Computed values

Within RPBE//rev-vdW-DF2, Ru(cymene)(tmm) adsorbed on Ru(0001) precovered with 7.5 O per nm² (1.59 nm² cell, cymene: p-cymene, tmm: trimethylenemethane) (remark: the same calculation in rev-vdW-DF2 missed its lab check on clean surfaces) is found to have a chemisorption or physisorption energy (negative if bound) of 0.39 eV and an adsorption energy relative to that on the clean surface (positive = destabilized) of -0.65 eV.
Within rev-vdW-DF2, Mo(PhEt)2 adsorbed on Mo(110) (PhEt: ethylbenzene) (remark: this method missed its lab check) is found to have a chemisorption or physisorption energy (negative if bound) of -2.20 eV and a formation energy E_f with respect to solid molybdenum and gaseous CH4 and H2 of 14.15 eV.
MoCl5 adsorption on TiN(111) carrying a complete O overlayer in the positions of the next N plane (coverage 1.08 per nm², intact) was studied in r2SCAN+rVV10 (remark: not checked against measurements; an idealized termination; a bond of the surface opens), where its E_slab+ads − E_slab − E_ads,free equals -1.86 eV.
CH3CH2CH3 on Al/Ir-terminated IrAl(110) was studied in optB88-vdW//rev-vdW-DF2 (remark: the same calculation in rev-vdW-DF2 missed its lab check), where its chemisorption or physisorption energy (negative if bound) equals -0.41 eV and its E_f (vs. CH4(g), H2(g)) equals 0.93 eV.
tBuCOOH adsorbed on dried amorphous SiO2, with strained, exposed Si and 1.4 free OH per nm² (coverage 0.69 per nm², intact) was studied in rev-vdW-DF2//r2SCAN+rVV10 (remark: the same calculation in r2SCAN+rVV10 missed its lab check; one small patch, and a learned potential made the glass; the surface is metastable, as it has a lower form; at best metastable, as a reacted form is lower in r2SCAN+rVV10), where its E_slab+ads − E_slab − E_ads,free equals -1.60 eV.
Within RPA@PBEsol//r2SCAN+rVV10, H2S adsorbed on Si(100)-(2×1), with one H on each dimer atom (coverage 0.85 per nm², intact) (remark: not checked against measurements) is found to have an E_slab+ads − E_slab − E_ads,free of -0.14 eV.
HF adsorbed on the bare a-HfO2 surface (a = amorphous) (coverage 0.84 per nm², intact) was studied in RPBE-D3//r2SCAN+rVV10 (remark: not checked against measurements; one small patch, and a learned potential made the glass; at best metastable, as a reacted form is lower in r2SCAN+rVV10), where its E_slab+ads − E_slab − E_ads,free equals -0.61 eV.
Within vdW-DF2, H2S on θ-TaN(0001) with a full NH layer in place of the next N layer (coverage 1.12 per nm², intact) (remark: not checked against measurements; an idealized termination) is found to have an E_slab+ads − E_slab − E_ads,free of -0.21 eV.
hexafluorobutadiene adsorbed on a free monolayer of MoS2 (coverage 0.72 per nm², intact) was studied in ωB97M-V//r2SCAN+rVV10 (remark: not checked against measurements), where its E_slab+ads − E_slab − E_ads,free equals -0.47 eV.
SiMe3F adsorbed on fluorinated α-Al2O3(0001), with 15.3 bridging F per nm² (coverage 0.73 per nm², intact) was studied in rev-vdW-DF2//r2SCAN+rVV10 (remark: not checked against measurements), where its E_slab+ads − E_slab − E_ads,free equals -0.27 eV.
Within rev-vdW-DF2, C2H2 adsorbed on Cu(111) (remark: this method missed its lab check) is found to have a chemisorption or physisorption energy (negative if bound) of -1.47 eV and an E_f (vs. CH4(g), H2(g)) of 3.03 eV.
Within RPBE-D3//r2SCAN+rVV10, H2S adsorbed on hydroxylated anatase TiO2(001), with 4.7 terminal OH per nm² (coverage 0.78 per nm², intact) (remark: not checked against measurements; the real surface's reconstruction is left out) is found to have an E_slab+ads − E_slab − E_ads,free of -0.46 eV.
pyridine adsorbed on hydroxylated wurtzite ZnO(10-10), with 3.0 terminal OH, 3.0 bridging OH and 3.0 H2O per nm² (coverage 0.75 per nm², intact) was studied in RPBE-D3//r2SCAN+rVV10 (remark: not checked against measurements), where its E_slab+ads − E_slab − E_ads,free equals -0.60 eV.
CO on O-precovered Rh(111) (7.9 O/nm²) (1.01 nm² cell) was studied in rev-vdW-DF2 (remark: this method missed its lab check on clean surfaces; the layer rearranges into a higher form than its reference, and a lower one may exist; the search may have missed a lower arrangement of the layer), where its chemisorption or physisorption energy (negative if bound) equals -1.38 eV and its adsorption energy relative to that on the clean surface (positive = destabilized) equals 0.72 eV.
Within RPBE-D3//r2SCAN+rVV10, SiH(NMe2)3 adsorbed on bare Si0.5Ge0.5(100), with buckled dimers (p(2×2)) (coverage 0.82 per nm², intact) (remark: the same calculation in r2SCAN+rVV10 missed its lab check; one random arrangement of the alloy) is found to have an E_slab+ads − E_slab − E_ads,free of -1.19 eV.
NiCp2 adsorbed on Ni/Si-terminated NiSi(111) precovered with 2.6 H per nm² (1.54 nm² cell) was studied in rev-vdW-DF2 (remark: this method missed its lab check on clean surfaces), where its chemisorption or physisorption energy (negative if bound) equals -1.55 eV and its adsorption energy relative to that on the clean surface (positive = destabilized) equals 0.36 eV.